{"formula": "Mo5B3", "sg": "Fmmm", "xc": "DFT-LDA", "average DOS within approximately ±0.4 eV of the Fermi level [states/eV per atom]": 0.526}
{"formula": "TaCo2", "sg": "Fd-3m", "xc": "OFR2", "average DOS within approximately ±0.4 eV of the Fermi level [states/eV per atom]": 1.353, "spin polarisation near the Fermi level [%]": -14.39, "highest spin moment of any atom [Bohr magnetons]": 0.356}
{"formula": "YAg9Bi2", "sg": "P-1", "xc": "HSE", "average DOS within approximately ±0.4 eV of the Fermi level [states/eV per atom]": 0.375}
{"formula": "L21 TaCo2Al", "case": "W substitutional on Ta, 1 in 8", "xc": "HSE03", "average DOS within approximately ±0.4 eV of the Fermi level [states/eV per atom]": 0.175, "spin polarisation near the Fermi level [%]": 56.35, "net spin magnetic moment per cell [Bohr magnetons]": 17, "highest spin moment of any atom [Bohr magnetons]": 1.421}
{"formula": "Ni3Zn2B", "sg": "C2/m", "case": "P substitutional on B, 1 in 6", "xc": "HSE", "average DOS within approximately ±0.4 eV of the Fermi level [states/eV per atom]": 0.297}
{"formula": "Al4Zr2C5", "sg": "R-3m", "case": "Au substitutional on Zr, 1 in 8", "xc": "AM05", "average DOS within approximately ±0.4 eV of the Fermi level [states/eV per atom]": 0.220}
{"formula": "Mg3Pd12Al", "sg": "P4/mmm", "case": "neutral vacant Pd site (site 5 of 5), 32-atom cell", "xc": "GGA-PBEsol", "average DOS within approximately ±0.4 eV of the Fermi level [states/eV per atom]": 0.787}
{"formula": "La4SnPTe2", "sg": "P2/m", "xc": "HSE", "average DOS within approximately ±0.4 eV of the Fermi level [states/eV per atom]": 0.287}
{"formula": "Mg2Sc2Au2AgZn", "sg": "P-4m2", "case": "neutral Mg-on-Au antisite defect (site 1 of 2), 32-atom cell", "xc": "r²SCAN", "average DOS within approximately ±0.4 eV of the Fermi level [states/eV per atom]": 0.489}
{"formula": "Ca4Au5Si3", "sg": "Cm", "case": "neutral vacant Au site (site 3 of 5), 36-atom cell", "xc": "mBEEF", "remark": "doubtful: the average over energy may be far from the value at the Fermi level itself, and can even change the other way", "average DOS within approximately ±0.4 eV of the Fermi level [states/eV per atom]": 0.312}
{"formula": "ZrMoN2", "sg": "Pnma", "case": "C substituting for N (next to 3 Mo and 3 Zr), 1 in 16", "xc": "HSE", "average DOS within approximately ±0.4 eV of the Fermi level [states/eV per atom]": 0.201}
{"formula": "Ru4Rh", "sg": "P-3m1", "case": "Pt substitutional on Ru (site 1 of 4), 12.5% Pt", "xc": "r²SCAN", "average DOS within approximately ±0.4 eV of the Fermi level [states/eV per atom]": 1.002}
{"formula": "Pt8Au", "sg": "I4/mmm", "case": "neutral vacant Pt site (next to 1 Au and 11 Pt), 27-atom cell", "xc": "r2SCAN+SOC", "average DOS within approximately ±0.4 eV of the Fermi level [states/eV per atom]": 1.265}
{"formula": "Ga4N2PAs", "sg": "Pm", "case": "neutral Ga-on-As antisite defect, 32-atom cell", "xc": "DFT-LDA", "average DOS within approximately ±0.4 eV of the Fermi level [states/eV per atom]": 0.114}
{"formula": "TiW4Si10", "sg": "I4/mmm", "case": "Cr substitutional on W (site 1 of 2), 25% Cr", "xc": "r2SCAN+SOC", "average DOS within approximately ±0.4 eV of the Fermi level [states/eV per atom]": 0.191}
{"formula": "Nb3Au2", "sg": "I4/mmm", "case": "Co substitutional on Au, 10% Co", "xc": "GGA-PBEsol", "average DOS within approximately ±0.4 eV of the Fermi level [states/eV per atom]": 0.730}